crystal & system & method & remark & result \\
\hline
clean (0001) surface of titanium & surface Ti atom (bonded to H and 9 Ti, and to 2 O of the adsorbate; 0.1 Å above the adsorbate-free surface's top heavy atom) beside reacted hexafluoroacetylacetone (enol) (split into C5HF4O2 (on Ti), 2 × F (on Ti) and H (on Ti)), adsorbed at an areal density of 0.84/nm² & RPBE ΔSCF on r²SCAN+rVV10 geometries & its lab check passed, but had no case like this; other products may be lower & Ti 2p3/2 binding energy (referenced to the Fermi level, calibrated to one measured line) 454.07 eV; titanium 2p3/2 core-electron binding energy shift (ΔCEBE) from the same level in the substrate 0.33 eV \\
clean (001) face of TiSi2 in the C54 structure & surface Ti atom (bonded to 8 Si, and to Cl of the adsorbate; 0.1 Å above the adsorbate-free surface's top heavy atom; one of 2 alike) beside reacted MoOCl4 (split into Cl2Mo (on Si and Ti), O (on Si and Ti) and 2 × Cl (on Ti)), adsorbed at an areal density of 0.64/nm² & r²SCAN ΔSCF on r²SCAN+rVV10 geometries & its lab check passed, but had no case like this; the thin slab distorts; the surface is metastable, as it has a lower form; its calibration, in a metal, may not carry over; other products may be lower & Ti 2p3/2 binding energy (referenced to the Fermi level, calibrated to one measured line) 454.24 eV \\
bare anatase TiO2(101) & surface Ti atom (bonded to 5 O, and to S of the adsorbate; 0.8 Å below the adsorbate-free surface's top heavy atom) beside intact adsorbed MeSH, coverage 0.86 per nm² & HSE06 ΔSCF on r²SCAN+rVV10 geometries & its lab check passed, but had no case like this; its calibration, in a metal, may not carry over; less sure for a transition metal in a compound & BE(Ti 2p3/2) relative to E_vac of the surface prior to adsorption (single-line experimental calibration) 463.52 eV \\
bare TiN(100) & surface Ti atom (bonded to H and 5 N; 0.1 Å above the adsorbate-free surface's top heavy atom) beside the adsorbed product of the step H2S → SH* + H* (H2S dissociates at a bond to H), coverage 0.86 per nm² & RPBE ΔSCF on r²SCAN+rVV10 geometries & its lab check passed, but had no case like this; its calibration, in a metal, may not carry over; the product may have lower forms & Ti 2p3/2 binding energy (referenced to the Fermi level, calibrated to one measured line) 454.94 eV \\